Simulation summary

DFT-r2SCAN run on NaCd9In4 (I4/mcm) finished: formation enthalpy = 0.0 eV/atom
r2SCAN+rVV10 run on BiSnTe (P-3m1) finished: formation enthalpy = -0.2 eV/atom